DFT results

compound	space group	case	functional	remark	result
Zn2STe	P3m1	-2.25% biaxial strain in the (11-20) plane	r2SCAN	-	energy relative to the unstrained structure 9.466 meV atom⁻¹; average in-plane normal stress (+ tensile, − compressive) -2.609 GPa
BiSn	I4̄m2, No. 119	biaxial ε∥ = +3.6%, (100) plane	PBEsol	doubtful	energy relative to the unstrained structure 4.980 meV atom⁻¹
InGa3AlN5	Cm	+3% uniaxial strain along [100]	SevenNet-l3i5+D3(BJ) (machine-learned potential)	-	energy relative to the unstrained structure 9.271 meV atom⁻¹; stress along the uniaxial loading direction (positive for tension) 8.245 GPa
MoW₃VC₄N	Cm, No. 8	uniaxially strained by +1.5% along [100]	MACE-MPA-0 (machine-learned potential)	-	energy relative to the unstrained structure 3.599 meV atom⁻¹; stress along the uniaxial loading direction (positive for tension) 7.649 GPa
SnSi₃O₈	Pmmm, No. 47	biaxial ε∥ = +2%, (001) plane	CHGNet 0.3.0 (machine-learned potential)	-	energy relative to the unstrained structure 15.71 meV atom⁻¹; average in-plane normal stress (+ tensile, − compressive) 13.41 GPa
B1 TiC	-	uniaxially strained by -2% along [001]	MACE-MPA-0 (machine-learned potential)	-	energy relative to the unstrained structure 7.769 meV atom⁻¹; stress along the uniaxial loading direction (positive for tension) -12.63 GPa
Cd4HgSe2Te3	Imm2	+1% biaxial strain in the (100) plane	Stillinger-Weber (force field)	-	energy relative to the unstrained structure 1.605 meV atom⁻¹; average in-plane normal stress (+ tensile, − compressive) 0.822 GPa
InAuO₂	R3̄m, No. 166	uniaxially strained by -2% along [112̄0]	r2SCAN	-	energy relative to the unstrained structure 2.710 meV atom⁻¹; stress along the uniaxial loading direction (positive for tension) -2.804 GPa
RuTiSr₂O₆	P4/mbm, No. 127	(001)-plane biaxial strain: +2%, cell clamped out of plane	SevenNet-l3i5 (machine-learned potential)	-	energy relative to the unstrained structure 10.44 meV atom⁻¹; average in-plane normal stress (+ tensile, − compressive) 6.516 GPa
Fe₂Mn	Cmmm, No. 65	(001)-plane biaxial strain: +1.5%, cell clamped out of plane	MEAM (force field)	-	energy relative to the unstrained structure 6.053 meV atom⁻¹; average in-plane normal stress (+ tensile, − compressive) 5.212 GPa
SnTiBa₂O₆	P4/mmm, No. 123	biaxial ε∥ = -2%, (110) plane	PET-OMat-S (machine-learned potential)	-	energy relative to the unstrained structure 11.45 meV atom⁻¹; average in-plane normal stress (+ tensile, − compressive) -6.835 GPa
orthorhombic tridymite (SiO2)	C2221	-2% biaxial strain in the (001) plane	non-SCC DFTB (tight binding)	-	energy relative to the unstrained structure 2.479 meV atom⁻¹; average in-plane normal stress (+ tensile, − compressive) -1.438 GPa